| Compound | Symmetry | Functional | Remark | Excess enthalpy over a mechanical mixture of C2/c SrBiF₅ and C2/c CaBiF₅ [meV/atom] |
|---|---|---|---|---|
| SrCaBi2F10 | C2 | SOGGA | doubtful: the cell and its end members may not have kept one structure | 2.048 |